DFT results

Q: What does hybrid DFT (HSE06) give for hexagonal YSeF (space group P-6m2, no. 187) (remark: doubtful: it includes the strain energy of another functional's geometry)?
A: The formation energy is -3.11 eV per atom.

Task: estimate the hybrid DFT (HSE06) result for cubic TiTaMoRh (space group F-43m, no. 216) (remark: doubtful: it includes the strain energy of another functional's geometry).
Answer: formation energy -0.59 eV per atom

Task: estimate the DFT (r2SCAN) result for FrNa2SbS4 (space group I-42m).
Answer: formation energy -1.00 eV per atom

Task: estimate the DFT (PBEsol) result for Pd6NiSn (space group P4/mmm).
Answer: formation energy -0.23 eV per atom

Q: What does DFT-LDA give for Nb2SbO7F (space group Cmmm)?
A: The formation energy is -2.70 eV per atom.

Q: What does MACE-MPA-0 (machine-learned potential) give for hexagonal CrRh2 (space group P-62m, no. 189)?
A: The formation energy is -0.09 eV per atom.

Q: What does r2SCAN+D3(BJ) give for monoclinic La8AuZn2 (space group C2/m, no. 12)?
A: The formation energy is -0.27 eV per atom.

Q: What does DFT (PBEsol) give for CrWCN (space group P3m1)?
A: The formation energy is -0.38 eV per atom.

Q: What does DFT (r2SCAN) give for tetragonal RuPtNi2Al4 (space group P4mm, no. 99)?
A: The formation energy is -0.80 eV per atom.

Q: What does optB86b-vdW give for monoclinic ordered Sn0.4Ge0.6S0.2Te0.5Se0.3 (space group Pm, no. 6)?
A: The formation energy is -0.29 eV per atom.

Task: estimate the r2SCAN+D3(BJ) result for orthorhombic Ba3SiS3O2 (space group Cmm2, no. 35).
Answer: formation energy -2.47 eV per atom

Q: What does rSCAN give for tetragonal LaCdIn2Al4 (space group P4/mmm, no. 123) (remark: doubtful: it includes the strain energy of another functional's geometry)?
A: The formation energy is -0.15 eV per atom.

Task: estimate the DFT (r2SCAN) result for monoclinic Au3In2Bi2 (space group C2/m, no. 12).
Answer: formation energy -0.06 eV per atom

Task: estimate the SOGGA result for tetragonal Sr2Zr2Sb2OF2 (space group I4/mmm, no. 139) (remark: doubtful: it includes the strain energy of another functional's geometry).
Answer: formation energy -2.30 eV per atom

Task: estimate the MACE-MPA-0 (machine-learned potential) result for orthorhombic Ti5Ni6Al (space group Immm, no. 71).
Answer: formation energy -0.43 eV per atom

Q: What does hybrid DFT (HSE06) give for tetragonal Nb2Si (space group I4/mcm, no. 140) (remark: doubtful: it includes the strain energy of another functional's geometry)?
A: The formation energy is -0.70 eV per atom.

Q: What does MACE-MPA-0 (machine-learned potential) give for monoclinic MnFeCoPd8 (space group Cm, no. 8)?
A: The formation energy is -0.11 eV per atom.

Task: estimate the DFT (PBEsol) result for hexagonal Y6CoBiSb (space group P-6, no. 174).
Answer: formation energy -0.58 eV per atom

Task: estimate the PET-OMat-S (machine-learned potential) result for tetragonal Ta4MoCr (space group P4/mmm, no. 123).
Answer: formation energy -0.08 eV per atom

Q: What does hybrid DFT (HSE06) give for tetragonal UPS (space group P4/nmm, no. 129) (remark: doubtful: it includes the strain energy of another functional's geometry)?
A: The formation energy is -1.54 eV per atom.

Task: estimate the PET-OMAD-S (machine-learned potential) result for tetragonal Zr2TiSi2 (space group P4/mbm, no. 127).
Answer: formation energy -0.93 eV per atom

Task: estimate the MACE-MPA-0 (machine-learned potential) result for monoclinic KIBr (space group C2/m, no. 12).
Answer: formation energy -1.30 eV per atom

Q: What does DFT (r2SCAN) give for NbW3Rh4Ni8 (space group I4/mmm)?
A: The formation energy is -0.08 eV per atom.

Task: estimate the DFT (PBEsol) result for triclinic ordered Cu2ZnSiTe0.5Se3.5 (space group P1, no. 1).
Answer: formation energy -0.34 eV per atom

Task: estimate the WC result for tetragonal ordered Mo0.5W0.5O3 (space group P4mm, no. 99).
Answer: formation energy -2.06 eV per atom

Q: What does hybrid DFT (HSE06) give for tetragonal V2MoPd (space group P4/mmm, no. 123) (remark: doubtful: it includes the strain energy of another functional's geometry)?
A: The formation energy is -0.12 eV per atom.

Q: What does MACE-MPA-0 (machine-learned potential) give for W2Ru2Cu3Ni (space group Fmmm)?
A: The formation energy is 0.20 eV per atom.

Q: What does PET-OMAD-S (machine-learned potential) give for tetragonal MgGeN2 (space group I-42d, no. 122)?
A: The formation energy is -0.69 eV per atom.

Task: estimate the MACE-MPA-0 (machine-learned potential) result for tetragonal Mg5Au4Ge (space group P4/mmm, no. 123).
Answer: formation energy -0.50 eV per atom

Task: estimate the hybrid DFT (HSE06) result for monoclinic La2PtSn2 (space group C2/m, no. 12) (remark: doubtful: it includes the strain energy of another functional's geometry).
Answer: formation energy -1.10 eV per atom

Q: What does vdW-DF2 give for orthorhombic NiPtAl (space group Pnma, no. 62) (remark: doubtful: it includes the strain energy of another functional's geometry)?
A: The formation energy is -0.65 eV per atom.

Q: What does TM give for tetragonal Pd8Sn (space group I4/mmm, no. 139) (remark: doubtful: it includes the strain energy of another functional's geometry)?
A: The formation energy is -0.28 eV per atom.